formula  space group  system  functional  result
HfNi3  No. 59  in the NbNi3 lattice  r²SCAN  average distance from each atom to its closest neighbor 2.450 Å; avg. NN distance at the Hf site (12 neighbors) 2.596 Å
LiN3  No. 166  [0001]–[1-100] shear strain: +1.12%  GGA-PBEsol  average distance from each atom to its closest neighbor 1.439 Å; shortest bond length from Li to its first coordination sphere 2.213 Å; longest Li–X distance (X = first-shell neighbor) 2.230 Å
C7H4Br2O  No. 11  +3% biaxial strain parallel to (010), zero out-of-plane strain  HSE06+D3  average distance from each atom to its closest neighbor 1.260 Å; shortest bond length from H to its first coordination sphere 1.084 Å; longest H–X distance (X = first-shell neighbor) 1.084 Å
ScCuPb  No. 189  +1.6% biaxial strain parallel to (10-10), zero out-of-plane strain  r²SCAN  average distance from each atom to its closest neighbor 2.821 Å; shortest bond length from Pb to its first coordination sphere 2.722 Å; longest Pb–X distance (X = first-shell neighbor) 3.014 Å
SrEu4Mg  No. 123  in the SrCa4Mg lattice  GGA-PBEsol  average distance from each atom to its closest neighbor 3.632 Å; avg. NN distance at the Eu site (13 neighbors) 3.857 Å
Fe8Co3Pt2Ni3  Amm2  +1.6% biaxial strain in the (100) plane, other dimensions held  GGA-PBEsol  average distance from each atom to its closest neighbor 2.521 Å; shortest bond length from Co to its first coordination sphere 2.467 Å; longest Co–X distance (X = first-shell neighbor) 2.606 Å
Ti2FeIr2PdTl2  No. 115  in the Ti2FeIr2PdAl2 lattice  GGA-PBEsol  average distance from each atom to its closest neighbor 2.590 Å; avg. NN distance at the Tl site (14 neighbors) 2.788 Å
AgCu2GaS4  Pmn21  -3% uniaxial strain along [001], other dimensions held  r²SCAN  average distance from each atom to its closest neighbor 2.265 Å; shortest bond length from Ga to its first coordination sphere 2.265 Å; longest Ga–X distance (X = first-shell neighbor) 2.283 Å
CdGa4P4Se  R3m  on the lattice of CdGa4As4Se  r²SCAN  average distance from each atom to its closest neighbor 2.463 Å; avg. NN distance at the P site (4 neighbors) 2.463 Å
Mn3Sn2  Pnma  +3.6% shear strain between [100] and [010]  GGA-PBEsol  average distance from each atom to its closest neighbor 2.558 Å; shortest bond length from Sn to its first coordination sphere 2.579 Å; longest Sn–X distance (X = first-shell neighbor) 3.163 Å
Pb4CdS4Te  No. 87  uniaxially strained by +1% along [100], zero transverse strain  HSE  average distance from each atom to its closest neighbor 2.797 Å; shortest bond length from Pb to its first coordination sphere 2.767 Å; longest Pb–X distance (X = first-shell neighbor) 3.410 Å
W3VS8  No. 187  in the W3VSe8 lattice  rev-vdW-DF2  average distance from each atom to its closest neighbor 2.438 Å; avg. NN distance at the S site (3 neighbors) 2.438 Å
In4SeS2  No. 166  in the Bi4SeS2 lattice  r2SCAN+rVV10  average distance from each atom to its closest neighbor 2.931 Å; average first-shell bond length around the In site 2.935 Å
BaHfAsPO8  Cm  +2.4% biaxial strain in the (100) plane, other dimensions held  HSE  average distance from each atom to its closest neighbor 1.738 Å; shortest bond length from P to its first coordination sphere 1.509 Å; longest P–X distance (X = first-shell neighbor) 1.555 Å
TiCoNi2  P4/mmm  +2% biaxial strain in the (001) plane, other dimensions held  GGA-PBEsol  average distance from each atom to its closest neighbor 2.526 Å; shortest bond length from Ti to its first coordination sphere 2.526 Å; longest Ti–X distance (X = first-shell neighbor) 2.549 Å
Co2Ir3NiAl6  No. 6  in the Co2Cu3NiAl6 lattice  r²SCAN  average distance from each atom to its closest neighbor 2.460 Å; avg. NN distance at the Ir site (14 neighbors) 2.692 Å
ZrNbW4Cr2N4  No. 107  uniaxially strained by +2.4% along [001], zero transverse strain  r²SCAN  average distance from each atom to its closest neighbor 2.136 Å; shortest bond length from Cr to its first coordination sphere 1.966 Å; longest Cr–X distance (X = first-shell neighbor) 2.007 Å
Pd3NiSn2Sb6  No. 148  +1.5% biaxial strain parallel to (10-10), zero out-of-plane strain  r²SCAN  average distance from each atom to its closest neighbor 2.657 Å; shortest bond length from Sn to its first coordination sphere 2.696 Å; longest Sn–X distance (X = first-shell neighbor) 2.912 Å
CuMnGaS3  No. 1  spin spiral, turn angle 90°  GGA-PBEsol  average distance from each atom to its closest neighbor 2.276 Å
La2Ni3ZnSb4  No. 115  uniaxially strained by +1% along [110], zero transverse strain  GGA-PBEsol  average distance from each atom to its closest neighbor 2.703 Å; shortest bond length from Sb to its first coordination sphere 2.487 Å; longest Sb–X distance (X = first-shell neighbor) 2.639 Å
SbPS  P4/nmm  on the lattice of SbPSe  r2SCAN+D3(BJ)  average distance from each atom to its closest neighbor 2.685 Å; avg. NN distance at the S site (4 neighbors) 2.750 Å
LaPtGa2  No. 65  -4.5% biaxial strain parallel to (010), zero out-of-plane strain  r²SCAN  average distance from each atom to its closest neighbor 2.639 Å; shortest bond length from Pt to its first coordination sphere 2.467 Å; longest Pt–X distance (X = first-shell neighbor) 2.965 Å
B20 NiSi  No. 198  [001]–[110] shear strain: +1.5%  r²SCAN  average distance from each atom to its closest neighbor 2.334 Å; shortest bond length from Ni to its first coordination sphere 2.324 Å; longest Ni–X distance (X = first-shell neighbor) 2.427 Å
ZnSc2O  No. 166  in the MgSc2O lattice  r²SCAN  average distance from each atom to its closest neighbor 2.493 Å; avg. NN distance at the Zn site (12 neighbors) 3.173 Å